First-principles data

Within r2SCAN+rVV10 with HSE06 band edges, YOBr on WS2 (remark: this method failed a lab check: barrier for holes) is found to have a valence band discontinuity ΔE_v (positive if higher in WS2) of 2.19 eV.
the MgI2/ZrS3 vdW heterojunction was studied in r2SCAN+rVV10 with HSE06 band edges (remark: this method failed a lab check: barrier for holes), where its valence band discontinuity ΔE_v (positive if higher in ZrS3) equals 0.124 eV.
MgCl2 on GaS was studied in r2SCAN+rVV10 with HSE06 band edges (remark: this method failed a lab check: barrier for holes), where its valence band discontinuity ΔE_v (positive if higher in GaS) equals 2.40 eV.
PtSSe on WS2 was studied in r2SCAN+rVV10 with HSE06 band edges (remark: this method failed a lab check: barrier for holes), where its valence band discontinuity ΔE_v (positive if higher in WS2) equals 0.163 eV.